DFT results

Within HSE06, RuTaSi(010) surface (P2$_{1}$/m) (3.7 Å film) (remark: doubtful: it includes the strain energy of another functional's geometry) is found to have a surface energy σ of 2.73 J/m2. Pb substituting for Bi in Ti2Bi (I4/mmm) (1 in 10) was studied in r²SCAN, where its D(E) averaged from about 0.4 eV below to about 0.4 eV above E$_{F}$ equals 1.135 states/eV per atom. Within GGA-PBEsol, CuRbFCl$_{2}$(100) surface (I4/mcm) (3.6 Å film) is found to have a surface energy σ of 0.19 J/m2. An iron-on-rhodium substitution (Fe$_{Rh}$) (next to 2 Cu, 6 Mg and 6 Rh) in CuRh$_{6}$Mg$_{5}$ (C2/m) (1 in 12) was studied in HSE06 (remark: doubtful: it includes the strain energy of another functional's geometry), where its ΔE$_{sub}$ equals 0.30 eV. MoNbSi(001) surface (Pnma) (4.0 Å film) was studied in HSE12s, where its WF equals 4.39 eV. A molybdenum-on-germanium substitution (Mo$_{Ge}$) in alpha-quartz GeO$_{2}$ (1 in 9) was studied in HSE06 (remark: doubtful: differences from other cells or methods may come from unequal k-meshes, smearings or other settings), where its maximum spin magnetic moment on a single atom equals 1.129 μ_B. InNa$_{4}$Br$_{5}$ (I4/m) was studied in LDA, where its theoretical min. direct gap equals 2.602 eV. Within MACE-MPA-0+D3(BJ) (machine-learned potential), Rb4K8SbAsBi2 (Imm2) is found to have a Voigt–Reuss–Hill shear modulus of 5.41 GPa, a polycrystalline Young's modulus (Hill) of 14.10 GPa, a frequency of the highest optical mode at Γ in the computed cell of 144.5 cm^-1, a mixing energy relative to Rb$_{2}$K$_{4}$SbBi and Rb$_{2}$K$_{4}$AsBi in the P-6m2 structure of -0.807 meV atom⁻¹, a ν (Hill average) of 0.303 and a longitudinal acoustic velocity (polycrystalline average) of 2.497 km/s. CuCo$_{8}$(001) surface (I4/mmm) (3.5 Å film) was studied in r²SCAN, where its surface energy σ equals 2.37 J/m2. An indium-on-zinc substitution (In$_{Zn}$) (4-fold site) in AlZn$_{3}$Ca (I4mm) (1 in 15) was studied in r2SCAN+rVV10, where its ΔE$_{sub}$ equals -0.16 eV. Within vdW-DF-C09, a sheet of InSe is found to have an E$_{vac}$ − E$_{VBM}$ of 6.14 eV. The (001) surface of BaAsF (Cmcm) (4.3 Å film) was studied in HSE06, where its theoretical energy gap equals 0.00 eV. A neutral vacant silicon site (Va$_{Si}$) (next to 3 Ge and 1 Si) in Sn$_{4}$GeSi$_{3}$ (R3m) (32-atom cell, from the pure elements) was studied in LDA, where its formation energy E$_{f}$ equals 1.82 eV. Within r²SCAN, a strontium-on-yttrium substitution (Sr$_{Y}$) in Al$_{9}$Y$_{2}$Ca (R-3m) (1 in 8) is found to have a cell parameter a of 5.626 Å, a c-axis lattice parameter of 26.26 Å, an average distance from the dopant site to its 16 nearest neighbors of 3.356 Å and a per-atom volume change ΔV/V$_{0}$ of 0.953 %. GaCuMn(10-10) surface (P-62m) (20.1 Å film) was studied in r2SCAN+rVV10, where its D(E) averaged from about 0.2 eV below to about 0.2 eV above E$_{F}$ equals 0.462 states/eV per atom, its spin polarization ratio near the Fermi energy equals -33.37 % and its maximum spin magnetic moment on a single atom equals 4.093 μ_B. Within SevenNet-l3i5 (machine-learned potential), a neutral vacant copper site (Va$_{Cu}$) (14-fold site) in Al$_{2}$ZnCu$_{3}$ (Imma) (24-atom cell, from the pure elements) (remark: doubtful: it relaxed to a cell whose proportions differ from the given one's by over 8%) is found to have a formation energy E$_{f}$ of 0.19 eV. Within r²SCAN, orthorhombic PtSi (Pnma) is found to have a D(E) averaged from about 0.4 eV below to about 0.4 eV above E$_{F}$ of 0.223 states/eV per atom. A germanium-on-bismuth substitution (Ge$_{Bi}$) in a sheet of SiBiTe$_{3}$ (1 in 6) was studied in GGA-PBEsol (remark: doubtful), where its WF equals 5.06 eV. Within optB88-vdW, Rh$_{4}$Mg$_{8}$Ca (C2/m) is found to have a D(E) averaged from about 0.4 eV below to about 0.4 eV above E$_{F}$ of 0.603 states/eV per atom. Within r²SCAN, a gallium-on-tin substitution (Ga$_{Sn}$) (site 1 of 2) in Sn$_{3}$Ca$_{2}$O$_{8}$ (C2/m) (1 in 6) is found to have a total spin magnetic moment of the cell of 1 μ_B and a maximum spin magnetic moment on a single atom of 0.182 μ_B. A neutral vacant fluorine site (Va$_{F}$) (site 2 of 3) in MoF$_{5}$ (C2/c) (36-atom cell) was studied in r2SCAN+rVV10, where its average outward breathing displacement of the defect's nearest neighbours equals 0.339 Å and its largest displacement magnitude among host-lattice atoms equals 0.629 Å. A sulfur-on-selenium substitution (S$_{Se}$) in orthorhombic GeSe (1 in 16) was studied in LDA (remark: doubtful: it relaxed to a cell whose proportions differ from the given one's by over 8%), where its ΔE$_{sub}$ equals -0.29 eV. Within HSE06, Hf6MnZn5 (Immm) (remark: doubtful: it includes the strain energy of another functional's geometry) is found to have a ΔH$_{f}$ of -0.08 eV atom⁻¹. Ru4PdSi5 (P4/mmm) was studied in GGA-PBEsol, where its atomic volume equals 12.6 A^3/atom.